Calculated properties

crystal & case & method & remark & segregation energy from a substitutional site in bulk TiSi2 (negative if bound) [eV] \\
\hline
Cl_Ti substitutional defect at the (113) twin boundary in C54-type TiSi2 & substituting on the most open Ti site, one solute atom per 0.72 nm², with a the shortest axis and c the longest & DFT (r2SCAN) & not checked against measurements; the solute relaxes over 1 Å off that site & -2.61 \\